1. HfNbTe4 (C2/m): r2SCAN+rVV10 E<sub>F</sub>-referenced center of mass of the occupied Te 5p partial DOS -3.02 eV
2. hexagonal Sc<sub>4</sub>GaSiC<sub>2</sub> (P-6m2): r2SCAN E<sub>F</sub>-referenced center of mass of the occupied Si 3p partial DOS -1.89 eV, number of electrons in occupied 2p states per C atom 3.5, E<sub>F</sub>-referenced center of mass of the occupied C 2p partial DOS -1.70 eV
3. monoclinic Ca<sub>2</sub>LaScSe<sub>4</sub> (P2/m): r2SCAN+rVV10 E<sub>F</sub>-referenced center of mass of the occupied Se 4p partial DOS -4.51 eV
4. rhombohedral La<sub>8</sub>As<sub>4</sub>P<sub>3</sub>S (R-3m): r2SCAN+rVV10 E<sub>F</sub>-referenced center of mass of the occupied As 4p partial DOS -2.10 eV, number of electrons in occupied 3p states per P atom 3.9, E<sub>F</sub>-referenced center of mass of the occupied P 3p partial DOS -2.23 eV, number of electrons in occupied 3p states per S atom 4.6, E<sub>F</sub>-referenced center of mass of the occupied S 3p partial DOS -4.08 eV